formula; case; method; remark; reaction energy of the ligand's uptake [eV]
F-covered monoclinic ZrO2(-111), 18.0 F atoms/nm²; "reaction Zr(OCH3)* + F* + CH3OH(g) → Zr(OCH3)2* + HF(g) at a top Zr atom (originally bonded to 6 F; already out on the surface, 6.4 Å from its lattice site), in a rebuilt form of the surface, 1.33 nm² cell"; RPBE//r2SCAN+rVV10; "not checked against measurements; includes a rearrangement of the surface; the surface has many rebuilt forms, and lower ones may exist; the surface is metastable, as it has a lower form"; 0.56